First-principles data

## tetragonal Li2SrGeSe4 (I-42m)
r2SCAN results
hole effective mass in the ab plane: 0.60 m₀
hole effective mass along the c axis: 1.3 m₀

## monoclinic Ho3NSe3 (C2/c)
r2SCAN results
hole eff. mass (3° from [10−1]): 0.33 m₀
hole eff. mass (8° from [101]): 1.1 m₀
effective mass of holes in the b direction: 1.2 m₀

## monoclinic Hg2As3Cl (C2/c)
r2SCAN+rVV10 results
hole effective mass at 5° from the normal to the bc plane: 0.52 m₀
mh* (5° from c): 0.70 m₀
effective mass of holes in the b direction: 0.81 m₀

## monoclinic BaHfBr6 (C2/m)
r2SCAN+rVV10 results
effective mass of holes in the b direction: 0.91 m₀
hole eff. mass (8° from [101]): 4.9 m₀
hole eff. mass (18° from [10−1]): 6.7 m₀

## orthorhombic KNa2LiBr4 (Cmcm)
r2SCAN+rVV10 results
hole effective mass along the c axis: 2.0 m₀
hole effective mass along the a axis: 4.8 m₀
effective mass of holes in the b direction: 7.5 m₀

## KCuP3O9 (P1)
r2SCAN results
mh* (20° from c): 22 m₀
hole eff. mass (17° from [1−11]): 40 m₀

## orthorhombic Sc2TeS2 (Immm)
r2SCAN+rVV10 results
hole effective mass along the a axis: 0.15 m₀
hole effective mass along the c axis: 0.56 m₀
effective mass of holes in the b direction: 0.84 m₀

## PbFCl-type CaHCl (P4/nmm)
r2SCAN results
hole effective mass in the ab plane: 4.0 m₀
hole effective mass along the c axis: 28 m₀

## tetragonal GdYCu2O2Se2 (P4mm)
r2SCAN results
hole effective mass in the ab plane: 0.64 m₀
hole effective mass along the c axis: 3.1 m₀

## TlIn2GaCl4 (P2/m)
r2SCAN+rVV10 results
effective mass of holes in the b direction: 0.39 m₀
hole effective mass at 8° from the normal to the bc plane: 0.40 m₀
mh* (8° from c): 0.41 m₀

## monoclinic SnAs2O7 (P21/c)
r2SCAN results
hole effective mass along the a axis: 6.0 m₀
out-of-plane hole effective mass (⊥ ab): 31 m₀

## monoclinic Ca2TiVO6 (P21/m)
r2SCAN+U results
hole eff. mass (7° from [10−1]): 3.1 m₀
effective mass of holes in the b direction: 7.0 m₀
hole eff. mass (6° from [101]): 31 m₀

## trigonal CaMgCdCl6 (P-31c)
r2SCAN+rVV10 results
hole effective mass in the ab plane: 12 m₀
hole effective mass along the c axis: 3.8 m₀

## green phase Y211
r2SCAN results
hole effective mass along the a axis: 12 m₀
effective mass of holes in the b direction: 22 m₀
hole effective mass along the c axis: 39 m₀

## Cu2ZrTeSe2 (C2/m)
r2SCAN results
effective mass of holes in the b direction: 0.12 m₀
mh* (6° from c): 0.58 m₀
hole effective mass at 6° from the normal to the bc plane: 2.7 m₀

## C8H6ClN3O2S4 (P-1)
r2SCAN+rVV10 results
hole effective mass at 2 degrees from the crystallographic a direction: 8.3 m₀

## monoclinic KCa2YBr8 (P2/m)
r2SCAN+rVV10 results
hole effective mass at 19 degrees from the crystallographic a direction: 4.2 m₀
hole effective mass at 19° from the normal to the ab plane: 9.7 m₀
effective mass of holes in the b direction: 16 m₀

## monoclinic Ba2TiS4 (P21/m)
r2SCAN+rVV10 results
effective mass of holes in the b direction: 0.67 m₀
hole effective mass at 7 degrees from the crystallographic a direction: 3.3 m₀
hole effective mass at 7° from the normal to the ab plane: 12 m₀

## monoclinic KHIF (Cm)
r2SCAN+rVV10 results
effective mass of holes in the b direction: 2.0 m₀
hole effective mass at 2 degrees from the crystallographic a direction: 2.1 m₀
hole effective mass at 2° from the normal to the ab plane: 11 m₀

## GdLuO3 (Pnma)
r2SCAN results
hole effective mass along the a axis: 1.6 m₀
effective mass of holes in the b direction: 1.7 m₀
hole effective mass along the c axis: 2.6 m₀

## monoclinic TlCuGaF6 (C2)
r2SCAN results
hole eff. mass (7° from [10−1]): 26 m₀

## monoclinic Ac(SeO4)Cl (C2/m)
r2SCAN results
hole effective mass along the c axis: 0.74 m₀

## CdZnSe2 (Pnma)
r2SCAN+rVV10 results
effective mass of holes in the b direction: 0.27 m₀
hole effective mass along the c axis: 2.2 m₀
hole effective mass along the a axis: 2.7 m₀

## hexagonal RbLiRuO4 (P63)
r2SCAN results
hole effective mass in the ab plane: 18 m₀

## MgGaAlF6 (P312)
r2SCAN results
hole effective mass in the ab plane: 2.3 m₀
hole effective mass along the c axis: 1.2 m₀

## monoclinic MgMnGe2O6 (C2/c)
r2SCAN+U results
effective mass of holes in the b direction: 2.2 m₀
hole effective mass along the a axis: 4.7 m₀

## rhombohedral potassium hexafluorophosphate (KPF6) (R-3)
r2SCAN results
hole effective mass in the ab plane: 7.6 m₀
hole effective mass along the c axis: 13 m₀

## monoclinic Na2LaBiSe4 (P2/m)
r2SCAN+rVV10 results
hole effective mass at 14 degrees from the crystallographic a direction: 0.27 m₀
hole effective mass at 14° from the normal to the ab plane: 0.99 m₀
effective mass of holes in the b direction: 1.5 m₀

## triclinic TcCl2F5 (P-1)
r2SCAN+rVV10 results
hole eff. mass (11° from [1−1−1]): 3.4 m₀
hole eff. mass (8° from [01−1]): 6.4 m₀
hole effective mass at 8 degrees from the crystallographic a direction: 27 m₀

## monoclinic LaInSn2Br8 (P2/m)
r2SCAN+rVV10 results
effective mass of holes in the b direction: 0.52 m₀
hole eff. mass (3° from [101]): 0.77 m₀
hole eff. mass (6° from [10−1]): 3.1 m₀

## monoclinic Na2C2O4N8·3H2O (C2)
r2SCAN results
mh* (11° from c): 23 m₀

## monoclinic K2ReBr4Cl2 (C2/m)
r2SCAN+rVV10 results
hole effective mass at 3° from the normal to the bc plane: 1.3 m₀
mh* (3° from c): 2.5 m₀
effective mass of holes in the b direction: 2.7 m₀